DFT results

Crystal	Space group	System	Functional	Strain perpendicular to the (001) plane [%]
CdFe2O4	I41/amd	+2% biaxial strain in the (001) plane	DFT-PBEsol	-2.779